Crystal; Space group; Case; Theory; Remark; Result; measured
SiO2; Ima2, #46; biaxially strained by +1.6% in the (001) plane; PBEsol; doubtful; hole mass (harmonic mean over directions) 5.385 m_e; -
gallium phosphide (GaP); R-3m, #166; biaxially strained by +1% in the (11-20) plane; revPBE+D3(BJ); -; hole mass (harmonic mean over directions) 0.224 m_e; unstrained GaP (zincblende, F-43m): hole mass 0.62 m_e
Sn3SSe5; R3; +1.5% biaxial strain in the (0001) plane; PBE+D3(BJ); -; "hole mass (harmonic mean over directions) 0.498 m_e; energy relative to the unstrained cell 3.820 meV/atom; mean in-plane stress, positive in tension 1.599 GPa"; -
In8TeSSe6; Cm; -; LDA; doubtful: the gap is so narrow that the bands may be inverted; hole mass (harmonic mean over directions) 0.086 m_e; -
potassium tantalum niobium oxide (K2TaNbO6); P4mm, #99; +1.5% strain along [100], no Poisson relaxation; PBE; doubtful; hole mass (harmonic mean over directions) 1.553 m_e; -
bismuth sulfide (Bi2S3); -; two-dimensional crystal, uniaxial strain ε_xx = +3%, x ∥ shortest lattice vector; LDA; doubtful; hole mass (harmonic mean over directions) 0.675 m_e; -
sodium lanthanum titanium oxide (NaLaTi2O6); I-42m, #121; -; optB88-vdW; doubtful; hole mass (harmonic mean over directions) 1.993 m_e; -
ZnCdGe4O10; Amm2, #38; -; r2SCAN; doubtful; hole mass (harmonic mean over directions) 1.306 m_e; -
aluminum lead tantalum oxide (AlPb2TaO6); Pmm2, #25; -; PBE; -; hole mass (harmonic mean over directions) 0.507 m_e; -
copper aluminum telluride (CuAlTe2); -; two-dimensional crystal; PW91; doubtful; hole mass (harmonic mean over directions) 0.389 m_e; -
Ga2BSbAs2; P3m1, #156; -; r2SCAN; -; hole mass (harmonic mean over directions) 0.151 m_e; -
proustite (Ag3AsS3); -; -; PBEsol; -; hole mass (harmonic mean over directions) 0.473 m_e; -
PbK4CSe; R3m, #160; -; PBE+D3; doubtful; hole mass (harmonic mean over directions) 2.583 m_e; -
ZrSiO4; P21212; on the lattice of GeSiO4; PBEsol; -; hole mass (harmonic mean over directions) 1.155 m_e; -
Y2Tl2S3O; Pm, #6; (001) biaxial strain, ε_∥ = +2%, ε_⊥ = 0; PBEsol; -; "hole mass (harmonic mean over directions) 0.422 m_e; energy relative to the unstrained cell 6.819 meV/atom; mean in-plane stress, positive in tension 2.355 GPa"; -
MgZnSe2; R-3m; -; PBE; doubtful; hole mass (harmonic mean over directions) 0.568 m_e; -
strontium hafnium titanium oxide (Sr2HfTiO6); Amm2, #38; biaxially strained by -0.75% in the (001) plane; vdW-DF-cx; doubtful; hole mass (harmonic mean over directions) 1.285 m_e; -
ordered In0.5Al0.5P; R3m, #160; ε_[11-20] = -2.4%, uniaxial; r2SCAN; -; "hole mass (harmonic mean over directions) 0.299 m_e; energy relative to the unstrained cell 4.762 meV/atom; uniaxial stress, positive in tension -2.779 GPa"; -
SnAsBr; P3m1, #156; -; TPSS; doubtful; hole mass (harmonic mean over directions) 0.252 m_e; -
gold bismuth scandium oxide (Au2BiScO4); P-3m1, #164; cell parameters taken from Au2BiGaO4; vdW-DF-cx; -; hole mass (harmonic mean over directions) 0.419 m_e; -
InAlO3; P63/mmc; +2% biaxial strain in the (10-10) plane, other dimensions held; PBE; doubtful; hole mass (harmonic mean over directions) 1.528 m_e; -
CSi3O8; P3m1, #156; -; SCAN; doubtful; hole mass (harmonic mean over directions) 1.388 m_e; -
Li6SbBi; R-3m, #166; biaxially strained by -0.5% in the (0001) plane; PBEsol; -; "hole mass (harmonic mean over directions) 0.224 m_e; energy relative to the unstrained cell 0.415 meV/atom; mean in-plane stress, positive in tension -0.490 GPa"; -
Sn4TiS9Se; P3m1, #156; -; r2SCAN; -; hole mass (harmonic mean over directions) 0.214 m_e; -
Al3PAs2; P3m1, #156; -; PBE+D3(BJ); -; "hole mass (harmonic mean over directions) 0.277 m_e; shear modulus (Hill average) 42.41 GPa; Young's modulus (Hill average) 107.7 GPa; elastic constant C11 143.2 GPa; elastic constant C12 50.00 GPa"; -
ordered GeS0.5Se0.5; -; two-dimensional crystal; PBEsol; -; hole mass (harmonic mean over directions) 0.169 m_e; -
MoWSTe3; P3m1, #156; ε_[11-20] = -1%, uniaxial; LDA; -; hole mass (harmonic mean over directions) 1.196 m_e; -
lead magnesium selenide (Pb6MgSe7); R-3m, #166; -; r2SCAN; -; hole mass (harmonic mean over directions) 0.135 m_e; -
Ga2In2SSe3; P3m1, #156; biaxially strained by -2% in the (0001) plane; PBE+D3(BJ); -; "hole mass (harmonic mean over directions) 0.366 m_e; energy relative to the unstrained cell 6.528 meV/atom; mean in-plane stress, positive in tension -1.995 GPa"; -
Pb3Hf2SnO9; P3m1; -; PBEsol; -; hole mass (harmonic mean over directions) 0.870 m_e; -
willemite-II Si3N4; I-43d; +1.6% uniaxial strain along [001]; GFN1-xTB (tight binding); doubtful; hole mass (harmonic mean over directions) 2.429 m_e; -
Mg2TiSiO6; R3; -; PBEsol; -; hole mass (harmonic mean over directions) 1.610 m_e; -